Calculated properties

## ordered AlP0.5Sb0.5 (P3m1, #156)
r²SCAN results
E_form: -0.40 eV atom⁻¹